Relaxed structures from a DFT study of these cases:
- MoO2Cl2 adsorbed on a full inhibitor layer of butanethiol (bound by BuSH → C4H9S* + ½ H2; 5.6 per nm²) on bare TiN(100)
- the reaction [C4H9S]* + MoO2Cl2 → Cl* + [C4H9S]MoO2Cl at a full inhibitor layer of butanethiol (bound by BuSH → C4H9S* + ½ H2; 5.6 per nm²) on bare TiN(100)
- MoO2Cl2 adsorbed on a full inhibitor layer of butanethiol (bound by BuSH → C4H9S* + ½ H2; 5.6 per nm²), less one molecule per cell, on bare TiN(100)
- the reaction [C4H9S]* + MoO2Cl2 → Cl* + [C4H9S]MoO2Cl at a full inhibitor layer of butanethiol (bound by BuSH → C4H9S* + ½ H2; 5.6 per nm²), less one molecule per cell, on bare TiN(100)

They can include metastable forms and reference structures, such as a clean host or a free molecule. Learned potentials proposed many of the starting structures, and made any amorphous part.

A slab (C36H81N80S9Ti80), relaxed in r2SCAN+rVV10 with the first 80 atoms held:
286
Lattice="13.3585 0 0 0 13.3585 0 0 0 27.5" pbc="T T F"
N 0 0 6
N 6.679 0 6
Ti 4.676 0.668 6
Ti 11.355 0.668 6
N 2.672 1.336 6
N 9.351 1.336 6
Ti 0.668 2.004 6
Ti 7.347 2.004 6
N 5.343 2.672 6
N 12.023 2.672 6
Ti 3.34 3.34 6
Ti 10.019 3.34 6
N 1.336 4.008 6
N 8.015 4.008 6
Ti 6.011 4.676 6
Ti 12.691 4.676 6
N 4.008 5.343 6
N 10.687 5.343 6
Ti 2.004 6.011 6
Ti 8.683 6.011 6
N 0 6.679 6
N 6.679 6.679 6
Ti 4.676 7.347 6
Ti 11.355 7.347 6
N 2.672 8.015 6
N 9.351 8.015 6
Ti 0.668 8.683 6
Ti 7.347 8.683 6
N 5.343 9.351 6
N 12.023 9.351 6
Ti 3.34 10.019 6
Ti 10.019 10.019 6
N 1.336 10.687 6
N 8.015 10.687 6
Ti 6.011 11.355 6
Ti 12.691 11.355 6
N 4.008 12.023 6
N 10.687 12.023 6
Ti 2.004 12.691 6
Ti 8.683 12.691 6
Ti 0 0 8.112
Ti 6.679 0 8.112
N 4.676 0.668 8.112
N 11.355 0.668 8.112
Ti 2.672 1.336 8.112
Ti 9.351 1.336 8.112
N 0.668 2.004 8.112
N 7.347 2.004 8.112
Ti 5.343 2.672 8.112
Ti 12.023 2.672 8.112
N 3.34 3.34 8.112
N 10.019 3.34 8.112
Ti 1.336 4.008 8.112
Ti 8.015 4.008 8.112
N 6.011 4.676 8.112
N 12.691 4.676 8.112
Ti 4.008 5.343 8.112
Ti 10.687 5.343 8.112
N 2.004 6.011 8.112
N 8.683 6.011 8.112
Ti 0 6.679 8.112
Ti 6.679 6.679 8.112
N 4.676 7.347 8.112
N 11.355 7.347 8.112
Ti 2.672 8.015 8.112
Ti 9.351 8.015 8.112
N 0.668 8.683 8.112
N 7.347 8.683 8.112
Ti 5.343 9.351 8.112
Ti 12.023 9.351 8.112
N 3.34 10.019 8.112
N 10.019 10.019 8.112
Ti 1.336 10.687 8.112
Ti 8.015 10.687 8.112
N 6.011 11.355 8.112
N 12.691 11.355 8.112
Ti 4.008 12.023 8.112
Ti 10.687 12.023 8.112
N 2.004 12.691 8.112
N 8.683 12.691 8.112
Ti 4.694 0.655 10.211
Ti 11.373 0.672 10.219
N 2.677 1.336 10.232
Ti 0.651 1.997 10.208
Ti 7.363 2.022 10.242
Ti 10.022 3.32 10.246
Ti 5.997 4.662 10.242
Ti 12.7 4.685 10.221
N 10.681 5.347 10.24
Ti 1.982 6.005 10.239
Ti 8.664 6.025 10.21
Ti 4.682 7.335 10.24
Ti 11.338 7.373 10.22
Ti 0.678 8.689 10.223
Ti 7.329 8.678 10.236
Ti 3.332 10 10.231
Ti 10.024 10.033 10.221
Ti 12.677 11.345 10.231
Ti 6.027 11.357 10.222
Ti 2.018 12.666 10.201
Ti 8.675 12.699 10.245
N 6.685 0.012 10.268
N 9.361 1.331 10.279
N 5.342 2.666 10.271
N 12.025 2.68 10.26
Ti 3.339 3.361 10.254
N 1.328 4.001 10.273
N 8.016 4.015 10.277
N 3.994 5.346 10.279
N 6.672 6.669 10.274
N 13.344 6.692 10.265
N 2.674 7.999 10.274
N 9.338 8.032 10.261
N 5.336 9.352 10.27
N 12.025 9.351 10.265
N 1.331 10.686 10.264
N 8.02 10.684 10.269
N 4.019 12.004 10.256
N 10.683 12.036 10.269
N 0.011 13.342 10.261
N 4.62 0.618 12.243
Ti 2.691 1.333 12.211
N 0.712 1.937 12.241
Ti 10.679 5.349 12.221
N 8.726 6.056 12.237
N 2.079 12.699 12.219
N 11.444 0.694 12.25
N 7.418 2.036 12.301
N 5.941 4.64 12.309
N 12.652 4.744 12.289
N 1.908 5.981 12.293
N 11.279 7.341 12.281
N 4.724 7.372 12.278
N 0.719 8.71 12.261
N 7.277 8.653 12.295
N 3.275 9.98 12.292
N 10.076 10.059 12.254
N 12.632 11.33 12.3
N 6.071 11.384 12.258
N 8.62 12.667 12.297
Ti 6.663 0.037 12.366
Ti 9.388 1.333 12.389
Ti 5.348 2.665 12.384
Ti 12.06 2.666 12.376
N 3.324 3.328 12.436
N 10.036 3.346 12.42
Ti 1.274 3.999 12.362
Ti 8.024 4.024 12.39
Ti 3.974 5.332 12.398
Ti 6.692 6.646 12.379
Ti 13.325 6.723 12.367
Ti 2.685 7.979 12.37
Ti 9.329 8.058 12.369
Ti 12.034 9.339 12.376
Ti 5.336 9.37 12.381
Ti 1.332 10.709 12.371
Ti 8.027 10.679 12.373
Ti 4.03 11.979 12.356
Ti 10.684 12.055 12.38
Ti 0.034 13.319 12.367
S 10.273 0.109 14.507
S 6.03 1.47 14.529
S 13.293 2.983 14.536
S 7.682 5.415 14.536
S 3.586 6.659 14.538
S 12.937 8.169 14.546
S 8.932 9.473 14.511
S 4.916 10.795 14.521
S 0.987 12.188 14.489
H 3.878 0.385 14.768
H 12.048 4.99 14.951
H 3.397 2.785 15.08
H 1.379 5.862 15.106
H 2.737 9.948 15.14
H 8.069 12.65 15.051
H 10.363 3.227 15.168
H 5.537 4.582 15.223
H 6.757 8.652 15.171
H 12.167 11.46 15.224
H 10.741 7.432 15.263
C 4.519 0.99 15.424
C 12.281 4.102 15.551
C 2.329 5.943 15.647
C 8.975 12.875 15.626
C 6.491 4.735 15.735
C 7.709 8.816 15.688
C 3.685 10.101 15.668
C 13.128 11.637 15.719
C 11.702 7.602 15.762
C 3.765 2.211 15.94
H 2.648 4.929 15.909
C 11.004 3.422 16.034
H 6.86 3.752 16.038
H 8.076 7.837 16.007
H 4.052 9.113 15.96
H 0.119 10.677 16.107
H 9.321 11.932 16.056
H 4.826 0.331 16.239
H 8.352 1.477 16.221
H 12.05 6.644 16.15
H 12.659 0.261 16.394
H 1.974 1.102 16.383
H 11.259 2.438 16.443
H 12.904 4.426 16.388
H 4.465 2.864 16.47
H 11.125 9.523 16.543
H 7.091 10.692 16.528
H 5.938 6.619 16.602
H 1.801 7.791 16.587
H 2.989 11.914 16.592
C 8.677 0.548 16.702
H 10.06 5.244 16.712
C 12.99 12.669 16.827
C 2.602 1.859 16.864
C 6.315 5.648 16.939
C 2.174 6.807 16.89
C 11.549 8.584 16.914
C 7.529 9.751 16.875
C 3.486 10.985 16.892
H 1.962 2.742 16.973
C 10.229 4.225 17.078
H 6.755 13.03 17.093
H 9.233 3.779 17.18
H 9.593 0.781 17.257
H 3.162 6.97 17.336
H 12.542 8.82 17.316
H 8.512 9.995 17.295
H 4.464 11.266 17.3
H 0.617 12.854 17.271
H 7.293 5.828 17.403
H 4.376 4.917 17.517
H 0.244 6.096 17.505
H 5.669 8.905 17.547
H 11.042 12.032 17.475
H 9.681 7.792 17.636
H 1.703 9.979 17.555
C 7.598 0.073 17.669
C 1.244 6.205 17.936
C 12.024 12.228 17.919
H 6.652 1.987 17.985
C 5.36 5.063 17.976
C 10.678 8.02 18.032
C 6.655 9.142 17.965
C 2.673 10.278 17.972
H 3.663 0.487 18.188
C 3.053 1.392 18.242
H 1.583 5.192 18.189
H 3.181 9.346 18.246
H 5.71 4.067 18.271
H 7.086 8.185 18.279
H 12.363 11.276 18.343
H 7.983 12.595 18.263
C 10.902 4.252 18.445
H 11.895 4.707 18.406
H 11.098 7.065 18.365
H 11.569 0.869 18.615
C 7.109 1.189 18.58
H 3.652 2.164 18.735
H 11.025 3.237 18.835
H 2.199 1.17 18.886
H 10.153 9.932 18.92
H 6.053 11.009 18.898
H 4.861 6.937 18.954
H 0.796 8.059 18.968
H 1.895 12.032 18.984
C 11.894 13.267 19.024
H 7.936 1.629 19.144
H 10.311 4.817 19.169
C 5.222 5.939 19.214
C 1.156 7.053 19.198
C 10.562 8.964 19.222
C 6.497 10.05 19.176
C 2.456 11.125 19.217
H 6.361 0.836 19.293
H 12.854 0.074 19.52
H 7.467 10.26 19.635
H 6.186 6.062 19.716
H 2.136 7.155 19.671
H 11.542 9.149 19.669
H 3.41 11.431 19.654
H 11.171 12.964 19.784
H 4.524 5.506 19.933
H 0.474 6.613 19.93
H 5.859 9.594 19.937
H 9.913 8.553 19.998
H 1.9 10.575 19.98

A slab (C36Cl2H81MoN80O2S9Ti80), relaxed in r2SCAN+rVV10 with the first 80 atoms held:
291
Lattice="13.3585 0 0 0 13.3585 0 0 0 30" pbc="T T F"
N 0 0 6
N 6.679 0 6
Ti 4.676 0.668 6
Ti 11.355 0.668 6
N 2.672 1.336 6
N 9.351 1.336 6
Ti 0.668 2.004 6
Ti 7.347 2.004 6
N 5.343 2.672 6
N 12.023 2.672 6
Ti 3.34 3.34 6
Ti 10.019 3.34 6
N 1.336 4.008 6
N 8.015 4.008 6
Ti 6.011 4.676 6
Ti 12.691 4.676 6
N 4.008 5.343 6
N 10.687 5.343 6
Ti 2.004 6.011 6
Ti 8.683 6.011 6
N 0 6.679 6
N 6.679 6.679 6
Ti 4.676 7.347 6
Ti 11.355 7.347 6
N 2.672 8.015 6
N 9.351 8.015 6
Ti 0.668 8.683 6
Ti 7.347 8.683 6
N 5.343 9.351 6
N 12.023 9.351 6
Ti 3.34 10.019 6
Ti 10.019 10.019 6
N 1.336 10.687 6
N 8.015 10.687 6
Ti 6.011 11.355 6
Ti 12.691 11.355 6
N 4.008 12.023 6
N 10.687 12.023 6
Ti 2.004 12.691 6
Ti 8.683 12.691 6
Ti 0 0 8.112
Ti 6.679 0 8.112
N 4.676 0.668 8.112
N 11.355 0.668 8.112
Ti 2.672 1.336 8.112
Ti 9.351 1.336 8.112
N 0.668 2.004 8.112
N 7.347 2.004 8.112
Ti 5.343 2.672 8.112
Ti 12.023 2.672 8.112
N 3.34 3.34 8.112
N 10.019 3.34 8.112
Ti 1.336 4.008 8.112
Ti 8.015 4.008 8.112
N 6.011 4.676 8.112
N 12.691 4.676 8.112
Ti 4.008 5.343 8.112
Ti 10.687 5.343 8.112
N 2.004 6.011 8.112
N 8.683 6.011 8.112
Ti 0 6.679 8.112
Ti 6.679 6.679 8.112
N 4.676 7.347 8.112
N 11.355 7.347 8.112
Ti 2.672 8.015 8.112
Ti 9.351 8.015 8.112
N 0.668 8.683 8.112
N 7.347 8.683 8.112
Ti 5.343 9.351 8.112
Ti 12.023 9.351 8.112
N 3.34 10.019 8.112
N 10.019 10.019 8.112
Ti 1.336 10.687 8.112
Ti 8.015 10.687 8.112
N 6.011 11.355 8.112
N 12.691 11.355 8.112
Ti 4.008 12.023 8.112
Ti 10.687 12.023 8.112
N 2.004 12.691 8.112
N 8.683 12.691 8.112
Ti 4.693 0.663 10.211
Ti 11.348 0.68 10.232
N 2.677 1.338 10.227
Ti 0.657 2.003 10.205
Ti 7.377 2.003 10.231
Ti 10.041 3.335 10.246
Ti 3.342 3.361 10.243
Ti 5.995 4.663 10.244
Ti 12.667 4.703 10.237
N 10.679 5.345 10.244
Ti 1.982 5.999 10.245
Ti 8.704 6.008 10.228
Ti 4.672 7.345 10.229
Ti 11.325 7.341 10.233
Ti 0.669 8.691 10.219
Ti 7.33 8.68 10.236
Ti 3.331 10.004 10.225
Ti 10.026 10.03 10.227
Ti 6.033 11.359 10.219
Ti 12.673 11.352 10.226
Ti 2.015 12.668 10.193
N 6.685 0.009 10.269
N 9.366 1.335 10.283
N 5.346 2.668 10.271
N 12.036 2.681 10.264
N 1.323 4.006 10.278
N 8.018 4.009 10.286
N 3.995 5.35 10.279
N 6.679 6.667 10.265
N 13.344 6.694 10.271
N 2.666 8.001 10.264
N 9.335 8.027 10.27
N 12.02 9.345 10.271
N 5.337 9.357 10.267
N 1.328 10.688 10.26
N 8.024 10.688 10.274
N 4.02 12.006 10.251
N 10.682 12.035 10.261
Ti 8.684 12.71 10.252
N 0.003 13.347 10.262
N 4.612 0.615 12.238
Ti 2.69 1.33 12.209
N 0.709 1.934 12.221
N 7.394 2.001 12.236
N 4.722 7.381 12.248
N 0.72 8.715 12.245
N 6.076 11.388 12.243
N 2.077 12.704 12.198
N 11.424 0.709 12.279
N 10.081 3.339 12.261
N 5.971 4.643 12.333
N 12.663 4.744 12.297
N 1.912 5.98 12.302
N 8.672 6.033 12.278
Ti 6.687 6.657 12.33
N 11.278 7.341 12.276
N 7.27 8.662 12.29
N 3.273 9.986 12.291
N 10.075 10.05 12.27
N 12.638 11.326 12.3
Ti 4.029 11.986 12.348
N 8.631 12.695 12.326
Ti 6.664 0.056 12.367
Ti 5.34 2.673 12.389
Ti 12.086 2.696 12.364
N 3.332 3.335 12.426
Ti 1.308 3.994 12.389
Ti 8.016 3.972 12.363
Ti 3.969 5.354 12.381
Ti 13.319 6.715 12.361
Ti 2.676 8.001 12.37
Ti 9.327 8.053 12.37
Ti 5.331 9.38 12.377
Ti 12.04 9.352 12.395
Ti 1.333 10.712 12.372
Ti 8.023 10.666 12.387
Ti 10.681 12.036 12.374
Ti 0.031 13.32 12.364
Ti 10.662 5.343 12.603
Ti 9.428 1.319 12.667
O 10.361 5.289 14.368
S 5.921 1.529 14.543
S 0.192 2.961 14.523
S 3.568 6.848 14.493
S 12.969 8.277 14.543
S 8.894 9.435 14.526
S 4.943 10.852 14.502
S 1.055 12.22 14.464
S 10.429 13.234 14.561
Cl 8.865 2.599 14.681
S 7.27 5.531 14.83
H 3.594 2.006 14.925
H 3.905 0.258 15.023
H 5.024 4.831 15.235
H 1.383 6.098 15.165
H 6.693 8.664 15.173
H 2.775 10.049 15.208
H 8.222 12.503 15.233
C 4.286 1.244 15.307
H 12.313 11.421 15.314
H 12.586 4.991 15.405
H 10.798 7.733 15.438
C 2.343 6.206 15.676
C 7.647 8.798 15.694
C 3.741 10.2 15.702
C 9.182 12.631 15.747
C 12.978 4.071 15.845
C 13.283 11.656 15.759
C 5.919 4.85 15.862
Mo 9.245 4.98 15.911
C 11.794 7.822 15.867
H 2.678 5.207 15.978
H 7.998 7.818 16.014
H 4.109 9.216 16.001
H 9.518 11.632 16.039
H 6.212 3.828 16.097
H 0.341 10.724 16.146
H 10.966 3.396 16.238
H 12.089 6.833 16.225
H 12.716 0.252 16.433
H 0.508 4.324 16.426
H 1.789 8.08 16.549
H 7.062 10.662 16.591
H 3.131 12.055 16.599
H 8.512 1.094 16.684
H 11.393 9.774 16.662
C 4.382 1.382 16.825
C 11.946 3.414 16.752
H 5.287 6.654 16.833
H 12.172 2.347 16.865
O 9.493 6.293 16.908
C 2.216 7.129 16.882
C 7.492 9.706 16.903
C 3.606 11.118 16.908
C 13.155 12.701 16.855
C 9.04 0.183 16.961
H 2.619 2.588 17.048
C 11.812 8.827 17.015
H 5.069 2.196 17.074
C 5.731 5.693 17.109
H 4.825 0.472 17.246
H 2.319 0.874 17.167
H 0.795 12.969 17.213
H 10.032 0.496 17.306
H 3.215 7.352 17.271
H 12.852 9.031 17.296
H 8.483 9.922 17.318
H 4.605 11.377 17.279
C 3.026 1.656 17.464
H 6.713 5.907 17.54
Cl 8.334 3.607 17.646
H 0.364 6.32 17.617
H 5.632 8.862 17.588
H 1.816 10.186 17.654
H 11.33 11.915 17.672
H 7.317 12.526 17.733
H 3.898 4.759 17.779
H 11.817 5.151 18.029
C 1.366 6.537 18
H 9.999 8.189 17.979
C 6.631 9.068 17.989
C 2.803 10.473 18.033
C 12.328 12.195 18.026
C 11.855 4.061 18.135
C 8.294 12.859 18.101
C 4.894 4.995 18.172
C 11.043 8.35 18.247
H 1.796 5.576 18.3
H 7.057 8.094 18.253
H 3.294 9.541 18.332
H 5.369 4.039 18.412
H 12.783 11.275 18.406
H 8.831 11.952 18.401
H 11.423 7.366 18.546
H 0.622 3.793 18.552
H 10.91 3.773 18.601
H 11.703 0.755 18.821
H 7.484 1.274 19.048
C 3.107 1.753 18.981
C 13.014 3.654 19.038
H 0.819 8.405 18.962
H 6.079 10.902 19.019
H 2.121 12.3 18.981
H 4.372 6.825 19.217
C 1.254 7.438 19.222
C 6.515 9.926 19.242
H 10.654 10.265 19.2
C 2.641 11.377 19.245
C 12.206 13.203 19.157
C 8.095 0.407 19.307
H 3.735 2.593 19.286
H 12.936 2.6 19.31
H 3.542 0.847 19.408
H 2.121 1.893 19.428
C 4.777 5.834 19.437
C 11.112 9.301 19.434
H 13.192 0.129 19.536
H 9.052 0.784 19.678
H 2.233 7.625 19.669
H 12.142 9.492 19.747
H 7.498 10.102 19.687
H 3.613 11.652 19.662
H 5.76 5.976 19.892
H 13.022 4.238 19.961
H 0.619 6.985 19.987
H 5.889 9.444 19.996
H 2.067 10.885 20.034
H 11.63 12.798 19.993
H 7.604 13.232 20.124
H 4.128 5.363 20.178
H 10.579 8.881 20.289

A slab (C36Cl2H81MoN80O2S9Ti80, net moment 1 μB), relaxed in r2SCAN+rVV10 with the first 80 atoms held:
291
Lattice="13.3585 0 0 0 13.3585 0 0 0 30" pbc="T T F"
N 0 0 6
N 6.679 0 6
Ti 4.676 0.668 6
Ti 11.355 0.668 6
N 2.672 1.336 6
N 9.351 1.336 6
Ti 0.668 2.004 6
Ti 7.347 2.004 6
N 5.343 2.672 6
N 12.023 2.672 6
Ti 3.34 3.34 6
Ti 10.019 3.34 6
N 1.336 4.008 6
N 8.015 4.008 6
Ti 6.011 4.676 6
Ti 12.691 4.676 6
N 4.008 5.343 6
N 10.687 5.343 6
Ti 2.004 6.011 6
Ti 8.683 6.011 6
N 0 6.679 6
N 6.679 6.679 6
Ti 4.676 7.347 6
Ti 11.355 7.347 6
N 2.672 8.015 6
N 9.351 8.015 6
Ti 0.668 8.683 6
Ti 7.347 8.683 6
N 5.343 9.351 6
N 12.023 9.351 6
Ti 3.34 10.019 6
Ti 10.019 10.019 6
N 1.336 10.687 6
N 8.015 10.687 6
Ti 6.011 11.355 6
Ti 12.691 11.355 6
N 4.008 12.023 6
N 10.687 12.023 6
Ti 2.004 12.691 6
Ti 8.683 12.691 6
Ti 0 0 8.112
Ti 6.679 0 8.112
N 4.676 0.668 8.112
N 11.355 0.668 8.112
Ti 2.672 1.336 8.112
Ti 9.351 1.336 8.112
N 0.668 2.004 8.112
N 7.347 2.004 8.112
Ti 5.343 2.672 8.112
Ti 12.023 2.672 8.112
N 3.34 3.34 8.112
N 10.019 3.34 8.112
Ti 1.336 4.008 8.112
Ti 8.015 4.008 8.112
N 6.011 4.676 8.112
N 12.691 4.676 8.112
Ti 4.008 5.343 8.112
Ti 10.687 5.343 8.112
N 2.004 6.011 8.112
N 8.683 6.011 8.112
Ti 0 6.679 8.112
Ti 6.679 6.679 8.112
N 4.676 7.347 8.112
N 11.355 7.347 8.112
Ti 2.672 8.015 8.112
Ti 9.351 8.015 8.112
N 0.668 8.683 8.112
N 7.347 8.683 8.112
Ti 5.343 9.351 8.112
Ti 12.023 9.351 8.112
N 3.34 10.019 8.112
N 10.019 10.019 8.112
Ti 1.336 10.687 8.112
Ti 8.015 10.687 8.112
N 6.011 11.355 8.112
N 12.691 11.355 8.112
Ti 4.008 12.023 8.112
Ti 10.687 12.023 8.112
N 2.004 12.691 8.112
N 8.683 12.691 8.112
Ti 4.692 0.663 10.212
Ti 11.35 0.68 10.233
N 2.677 1.338 10.227
Ti 0.656 2.003 10.205
Ti 7.377 2 10.228
Ti 10.041 3.331 10.241
Ti 3.34 3.362 10.245
Ti 5.993 4.662 10.245
Ti 12.669 4.704 10.237
Ti 1.982 6 10.246
Ti 8.703 6.011 10.229
Ti 4.671 7.345 10.227
Ti 11.326 7.344 10.234
Ti 0.67 8.691 10.221
Ti 7.331 8.681 10.237
Ti 3.33 10.004 10.226
Ti 10.026 10.03 10.229
Ti 6.033 11.358 10.22
Ti 12.673 11.352 10.228
Ti 2.015 12.668 10.195
N 6.685 0.008 10.267
N 9.366 1.334 10.285
N 5.345 2.668 10.269
N 12.036 2.681 10.264
N 1.323 4.007 10.277
N 8.018 4.008 10.275
N 3.995 5.35 10.279
N 10.68 5.345 10.254
N 6.679 6.668 10.26
N 13.343 6.694 10.272
N 2.666 8.002 10.265
N 9.335 8.027 10.269
N 12.02 9.346 10.271
N 5.337 9.357 10.267
N 1.328 10.688 10.261
N 8.024 10.688 10.274
N 4.02 12.006 10.251
N 10.682 12.035 10.263
Ti 8.684 12.71 10.252
N 0.003 13.347 10.262
N 4.612 0.616 12.239
Ti 2.691 1.331 12.21
N 0.709 1.934 12.218
N 7.392 1.999 12.235
N 4.722 7.381 12.248
N 0.72 8.715 12.245
N 6.075 11.387 12.243
N 2.078 12.704 12.2
N 11.426 0.709 12.28
N 10.082 3.34 12.261
Ti 8.021 3.965 12.331
N 5.978 4.643 12.342
N 12.653 4.746 12.305
N 1.914 5.981 12.306
N 8.675 6.027 12.293
Ti 6.683 6.656 12.309
N 11.276 7.338 12.282
N 7.273 8.665 12.29
N 3.273 9.987 12.293
N 10.073 10.05 12.271
N 12.637 11.327 12.302
Ti 4.029 11.986 12.35
N 8.629 12.697 12.323
Ti 6.666 0.056 12.361
Ti 5.341 2.676 12.388
Ti 12.085 2.696 12.364
N 3.332 3.336 12.428
Ti 1.31 3.995 12.387
Ti 3.969 5.356 12.381
Ti 13.318 6.717 12.366
Ti 2.679 8 12.371
Ti 9.325 8.056 12.37
Ti 5.332 9.38 12.376
Ti 12.04 9.354 12.392
Ti 1.334 10.712 12.373
Ti 8.022 10.665 12.386
Ti 10.681 12.04 12.376
Ti 0.031 13.319 12.364
Ti 10.657 5.346 12.555
Ti 9.422 1.325 12.652
O 10.39 5.269 14.393
S 0.211 2.958 14.519
S 3.577 6.845 14.501
S 12.973 8.279 14.543
S 8.899 9.449 14.536
S 4.944 10.849 14.504
S 1.049 12.22 14.466
S 5.906 1.547 14.551
S 10.407 13.261 14.557
Cl 8.829 2.654 14.676
H 3.568 1.992 14.922
S 7.227 5.619 14.864
H 3.907 0.25 15.037
H 1.395 6.092 15.175
H 6.706 8.676 15.208
H 2.777 10.043 15.209
H 8.205 12.507 15.221
C 4.272 1.245 15.311
H 5.024 4.851 15.301
H 12.3 11.419 15.297
H 12.614 4.975 15.444
H 10.802 7.743 15.434
C 2.353 6.208 15.688
C 7.66 8.83 15.722
C 3.742 10.199 15.703
C 9.158 12.657 15.741
C 13.264 11.661 15.752
C 13.019 4.05 15.865
C 5.926 4.879 15.918
Mo 9.241 5.013 15.859
C 11.798 7.826 15.866
H 2.69 5.213 15.999
H 4.111 9.216 16.007
H 6.246 3.859 16.125
H 8.02 7.86 16.064
H 9.507 11.669 16.051
H 12.088 6.836 16.225
H 0.32 10.734 16.151
H 11.026 3.335 16.276
H 12.676 0.257 16.403
H 0.559 4.301 16.431
H 1.788 8.085 16.546
H 8.436 1.115 16.645
H 7.057 10.701 16.592
H 3.121 12.055 16.591
H 11.396 9.778 16.66
C 4.369 1.395 16.828
C 12.008 3.371 16.78
C 13.117 12.714 16.838
C 8.995 0.228 16.939
H 12.27 2.314 16.897
O 9.544 6.288 16.9
H 5.283 6.661 16.916
C 2.218 7.138 16.887
C 7.495 9.754 16.917
C 3.599 11.121 16.906
C 11.813 8.831 17.015
H 5.025 2.237 17.068
H 2.558 2.528 17.061
H 4.852 0.505 17.249
H 2.334 0.805 17.192
C 5.734 5.699 17.179
H 0.752 12.994 17.202
H 9.978 0.581 17.271
H 3.214 7.368 17.279
H 12.853 9.034 17.297
H 8.482 9.983 17.333
H 4.596 11.386 17.279
C 3.009 1.617 17.478
Cl 8.402 3.654 17.634
H 6.712 5.914 17.618
H 0.368 6.321 17.617
H 5.639 8.903 17.602
H 1.812 10.18 17.644
H 11.286 11.933 17.646
H 7.308 12.536 17.746
H 3.909 4.728 17.811
C 1.366 6.548 18.004
H 9.998 8.202 17.981
C 6.635 9.118 18.006
C 2.794 10.477 18.029
C 12.283 12.213 18.006
H 11.855 5.112 18.051
C 8.277 12.907 18.098
C 11.912 4.022 18.16
C 4.893 4.977 18.223
C 11.044 8.356 18.247
H 1.8 5.59 18.311
H 7.067 8.148 18.277
H 3.289 9.549 18.337
H 12.734 11.294 18.391
H 8.843 12.023 18.416
H 5.38 4.026 18.463
H 11.418 7.37 18.544
H 10.973 3.723 18.631
H 0.683 3.787 18.572
H 11.665 0.781 18.792
H 7.418 1.317 19.01
C 3.1 1.724 18.994
H 0.802 8.416 18.956
H 6.06 10.951 19.027
H 2.089 12.302 18.965
C 13.079 3.638 19.062
C 12.156 13.225 19.134
C 1.242 7.453 19.222
H 10.662 10.271 19.203
C 2.614 11.384 19.236
C 8.057 0.476 19.285
H 3.69 2.595 19.29
H 13.016 2.584 19.337
H 4.319 6.79 19.267
C 6.508 9.981 19.254
H 3.583 0.842 19.419
C 11.119 9.307 19.435
H 13.14 0.142 19.522
H 2.113 1.819 19.45
C 4.741 5.806 19.491
H 9.004 0.891 19.642
H 2.217 7.65 19.673
H 12.151 9.496 19.743
H 7.488 10.171 19.699
H 3.581 11.668 19.66
H 13.083 4.224 19.983
H 5.713 5.966 19.962
H 0.607 6.998 19.986
H 5.886 9.495 20.009
H 2.038 10.89 20.023
H 11.569 12.826 19.964
H 7.586 13.305 20.117
H 4.089 5.319 20.218
H 10.59 8.888 20.293
